Computed values

r2SCAN meta-GGA run on Hf2S3Te, neutral S vacancy (site 1 of 3) in a sheet, 36-atom cell finished: vertical height h between the lowest and highest atoms = 3.329 Å, average outward relaxation of the first-neighbor shell around the defect = 0.417 Å, maximum host-atom displacement = 0.426 Å
r2SCAN meta-GGA run on InGeTe₃, point defect P_Te in a sheet, 4.17% P finished: vertical height h between the lowest and highest atoms = 3.990 Å, avg. dopant–NN distance = 2.295 Å, change in the in-plane area per atom = -1.783 %
r²SCAN+D3(BJ) run on tetragonal antiperovskite Li₂HOCl, 2D sheet, 2 layers finished: vertical height h between the lowest and highest atoms = 7.514 Å, mean interlayer distance = 4.534 Å
HSE06 hybrid DFT run on Mo2Se3Te, neutral Se-on-Te antisite in a sheet, 36-atom cell finished: vertical height h between the lowest and highest atoms = 3.540 Å, average outward relaxation of the first-neighbor shell around the defect = -0.010 Å, maximum host-atom displacement = 0.065 Å
r2SCAN meta-GGA run on HfZrS₂Te₂, neutral point defect Va_Te (next to 2 Hf and 1 Zr) in a sheet, 36-atom cell finished: vertical height h between the lowest and highest atoms = 3.718 Å, average outward relaxation of the first-neighbor shell around the defect = 0.386 Å, maximum host-atom displacement = 0.423 Å
r2SCAN meta-GGA run on InGa₅TeSe₅, neutral point defect In_Ga (site 1 of 5) in a sheet, 36-atom cell finished: vertical height h between the lowest and highest atoms = 5.256 Å, average outward relaxation of the first-neighbor shell around the defect = 0.153 Å, maximum host-atom displacement = 0.180 Å
HSE06 hybrid DFT run on SnSSe, neutral point defect Va_Sn (next to 4 S and 2 Se) in a sheet, 24-atom cell finished: vertical height h between the lowest and highest atoms = 3.964 Å, average outward relaxation of the first-neighbor shell around the defect = -0.329 Å, maximum host-atom displacement = 1.421 Å
DFT (PBEsol) run on PdCo₂Ta₄Se₁₂, neutral point defect Va_Se (site 6 of 6) in a sheet, 38-atom cell finished: vertical height h between the lowest and highest atoms = 4.909 Å, average outward relaxation of the first-neighbor shell around the defect = 0.028 Å, maximum host-atom displacement = 0.332 Å